Ti9InAl2 (P4/mmm) / r2SCAN / mean Bader charge (Ti) 0.48 e / mean Bader charge (In) -1.63 e / mean Bader charge (Al) -1.34 e
hexagonal LaAg3 (#194) / r2SCAN / mean Bader charge (La) 1.58 e / mean Bader charge (Ag) -0.53 e
orthorhombic BaCu2ZrSe4 (#23) / r²SCAN+rVV10 / mean Bader charge (Ba) 1.50 e / mean Bader charge (Cu) 0.29 e / mean Bader charge (Zr) 1.94 e / mean Bader charge (Se) -1.01 e
La3Co2Sn7 (Cmmm) / r2SCAN / mean Bader charge (La) 1.40 e / mean Bader charge (Co) -0.55 e / mean Bader charge (Sn) -0.45 e
tetragonal Nb14MoPt (#123) / r2SCAN / mean Bader charge (Nb) 0.18 e / mean Bader charge (Mo) -0.69 e / mean Bader charge (Pt) -1.87 e
La2Pt3SnGe4 (P-4m2) / r2SCAN / mean Bader charge (La) 1.61 e / mean Bader charge (Pt) -1.23 e / mean Bader charge (Sn) 0.19 e / mean Bader charge (Ge) 0.07 e
Ba2Cu3P4 (Ibam) / r2SCAN / mean Bader charge (Ba) 1.31 e / mean Bader charge (Cu) 0.21 e / mean Bader charge (P) -0.82 e
orthorhombic FeOF (#31) / r²SCAN+U / mean Bader charge (Fe) 1.99 e / mean Bader charge (O) -1.19 e / mean Bader charge (F) -0.79 e
rhombohedral Hf2Co3Zn (#166) / r2SCAN / mean Bader charge (Hf) 1.34 e / mean Bader charge (Co) -0.71 e / mean Bader charge (Zn) -0.55 e
monoclinic Tl3Ac2NpTe6 (#12) / r²SCAN+rVV10 / mean Bader charge (Tl) 0.49 e / mean Bader charge (Ac) 1.89 e / mean Bader charge (Np) 1.67 e / mean Bader charge (Te) -1.15 e
monoclinic AgMnTe2 (#11) / r²SCAN+rVV10 / mean Bader charge (Ag) 0.11 e / mean Bader charge (Mn) 0.96 e / mean Bader charge (Te) -0.54 e
monoclinic CePtCl6 (#12) / r²SCAN+rVV10 / mean Bader charge (Ce) 2.18 e / mean Bader charge (Pt) 0.69 e / mean Bader charge (Cl) -0.48 e
orthorhombic RbVO(PO4) (#19) / r²SCAN+U / mean Bader charge (Rb) 0.91 e / mean Bader charge (V) 2.12 e / mean Bader charge (P) 3.87 e / mean Bader charge (O) -1.38 e
VFePd6 (P4/mmm) / r2SCAN / mean Bader charge (V) 1.29 e / mean Bader charge (Fe) 0.83 e / mean Bader charge (Pd) -0.35 e
Mg3Rh2PdIn3 (P-62m) / r2SCAN / mean Bader charge (Mg) 1.56 e / mean Bader charge (Rh) -1.30 e / mean Bader charge (Pd) -1.99 e / mean Bader charge (In) -0.03 e
orthorhombic Ca2Rh2Cd (#71) / r2SCAN / mean Bader charge (Ca) 1.33 e / mean Bader charge (Rh) -1.23 e / mean Bader charge (Cd) -0.21 e
tetragonal Sc2NiAl (#123) / r2SCAN / mean Bader charge (Sc) 1.41 e / mean Bader charge (Ni) -1.64 e / mean Bader charge (Al) -1.19 e
KTi3Bi5 (P6/mmm) / r²SCAN+rVV10 / mean Bader charge (K) 0.81 e / mean Bader charge (Ti) 0.92 e / mean Bader charge (Bi) -0.71 e
Sb5Se (Imm2) / r²SCAN+rVV10 / mean Bader charge (Sb) 0.12 e / mean Bader charge (Se) -0.60 e
MgHf5Rh6 (Immm) / r2SCAN / mean Bader charge (Mg) 1.58 e / mean Bader charge (Hf) 1.65 e / mean Bader charge (Rh) -1.64 e
ZrNi9Zn2 (R-3m) / r2SCAN / mean Bader charge (Zr) 1.77 e / mean Bader charge (Ni) -0.29 e / mean Bader charge (Zn) 0.40 e
Nb3WSe2S6 (Imm2) / r²SCAN+rVV10 / mean Bader charge (Nb) 1.65 e / mean Bader charge (W) 1.48 e / mean Bader charge (Se) -0.68 e / mean Bader charge (S) -0.84 e
TaRu2Zn (P4/mmm) / r2SCAN / mean Bader charge (Ta) 1.35 e / mean Bader charge (Ru) -0.81 e / mean Bader charge (Zn) 0.27 e
tetragonal Ti8Zn (#139) / r2SCAN / mean Bader charge (Ti) 0.21 e / mean Bader charge (Zn) -1.54 e